We ran DFT (PBE) on ordered TiSi0.5Ge1.5(100) [C2] (6.5 Å thick) and found that its work function is 4.24 eV. We ran rev-vdW-DF2 on a 2D sheet of GeSb2Se4 [R3m] (1-layer-thick film) (remark: doubtful) and found that its ionization energy is 5.81 eV. We ran DFT-LDA on a 2D sheet of Janus SSeSn [P3m1] (2 monolayers) (remark: doubtful) and found that its ionization energy is 6.05 eV. We ran DFT (PBE) on ordered Hf0.5Ti0.5Si [Pmc21] and found that its length of lattice vector a is 3.720 Å, its b is 5.144 Å, its c-axis length is 6.749 Å, its D_calc is 7.265 g/cm³, its average nearest-neighbor distance ⟨d_NN⟩ is 2.539 Å and its shortest interatomic distance is 2.434 Å. We ran DFT (PBE) on AlIn2N6Sc3(100) [C2/m] (20.3 Å thick) and found that its conduction band minimum below the vacuum level is 2.36 eV. We ran DFT (PBE) on Fe at the Co position (site 2 of 2) in Co2LiO4 [P2/m] (25% Fe substitution) and found that its D(E) averaged from about 0.4 eV below to about 0.4 eV above E_F is 0.548 states/eV per atom, its spin polarisation of the electronic states near the Fermi level is -62.53 %, its net spin magnetisation per cell is 2.999 μ_B and its largest local magnetic moment (spin contribution) is 1.761 μ_B. When P at the C position (next to 4 Si) in C2Ge2Si3Sn [Pmm2] (site fraction 1/8) is calculated with DFT (PBEsol), the length of lattice vector a is 3.225 Å, the b is 3.833 Å, the doped-site bond distance d_avg, averaged over the 4 nearest neighbours is 2.297 Å and the volume change per atom is 4.118 %. We ran PBE+D3(BJ) on the (100) surface of AgCuIn4 [I422] (13.5 Å film) and found that its theoretical band gap is 0.00 eV.